Calculated properties

An O atom (bonded to 2 In and 1 Ga; 2.48 Å from the defect) at interstitial H (charge +1; as a hydroxyl; nearest metals Ga at 2.4 Å, In at 2.6 Å, Ga at 2.9 Å, In at 2.9 Å and In at 3.1 Å) in amorphous In-Ga-O with In:Ga = 2:1 was studied in r²SCAN (remark: not checked against measurements; a learned potential made the glass; without the cell's charged background, about 0.2 eV higher per unit of positive charge; with the core hole its sign may differ), where its initial-state O 1s binding-energy shift (relative to its element's mean in the defect-free film) equals 0.25 eV and its initial-state O 1s binding-energy shift (relative to the same atom without the defect) equals 0.21 eV.
A B atom (in BCl2; bonded to 2 Cl, and to O of the surface) of the adsorbed product of the step BCl3 → BCl2* + Cl* on clean α-Al2O3(0001) surface (areal coverage of 0.73 per square nanometer) was studied in HSE06 ΔSCF on r2SCAN+rVV10 geometries (remark: not checked against measurements; the product may have lower forms; less sure, as electrons probably drifted into a level that the hole pulls down), where its core-level B 1s binding-energy shift (relative to B bonded to 3 Cl in gaseous BCl3) equals -0.27 eV.
Pt replacing Ga in GaN (charge +1, spin 1, about Cs symmetry, nucleus: Ga with 4 N at 1.93 to 1.99 Å, 3.16 Å from the atom with the most spin, mean of 2 alike) was studied in HSE (remark: the ground state is unsure; the isotropic part lacks core polarization), where its principal ⁶⁹Ga hyperfine value (smallest in size) equals -9.86 MHz, its principal ⁶⁹Ga hyperfine value (middle in size) equals -10.9 MHz and its principal ⁶⁹Ga hyperfine value (largest in size) equals -11.7 MHz.
Within HSE06 on r2SCAN geometries, an O atom (bonded to 4 Zn; 3.41 Å from the defect) at interstitial H (charge -1; as a hydroxyl; nearest metals Zn at 2.4 Å, Zn at 2.5 Å, Zn at 2.6 Å, Zn at 2.8 Å and In at 3.3 Å) in amorphous In-Zn-O with In:Zn = 1:1 (remark: such values missed their lab check; a learned potential made the glass; it may ionize in a larger cell; metals trap two of the electrons, and in HSE06 such forms are almost never as stable as charge +1) is found to have a quadrupole coupling C_Q of ¹⁷O of 2.11 MHz.
Within B3LYP-D4/C-PCM with no outer waters, aqueous [Hf(C5H7O2)2(H2O)4]²⁺ (square antiprismatic, singlet, ligand bound by 4 carbonyl O; ligand, in any protonation state: acetylacetonate) is found to have a O-H bond length of the most positive H of 0.972 Å, a zero-point energy of 849.3 kJ/mol and a coordination number of Hf of 8.
Within r²SCAN, a complex of Mg replacing Ga and Fe replacing Ga in beta-Ga2O3 [C2/m] (ground-state configuration in each charge state) (remark: not checked against measurements) is found to have a relaxation volume (charge 0) of 1.8 Å³.
Within DD-r2SCAN + one-dimensional multiphonon theory with HSE06 coupling, a complex of a Ga monovacancy and Hf replacing In in InGaZnO4 [P2/m] (ordered-cation cell, In site, coordination number 6 (O), d_avg = 2.19 Å, M = 2 μB (q = 0), M = 1 μB (q = -1)) (remark: one charge is never the lowest (negative U); from an extrapolated curve; depends on where the coupling is taken; such values missed their lab check badly, and real capture can be far faster) is found to have a direct multiphonon capture cross-section at 300 K (hole capture at charge -1) of 2.4e-15 cm².
Within CCSD(T) with measured sublimation enthalpies and rev-vdW-DF2's formation energy of the solid, the overall reaction TiBr4 (g) + 2SiHCl3 (g) + 4H2 (g) → TiSi2 (s) + 4HBr (g) + 6HCl (g) is found to have a reaction enthalpy at 298 K of 6.89 eV.